DFT results

1. Sc6NpO12 (R-3): r²SCAN formation energy -3.69 eV per atom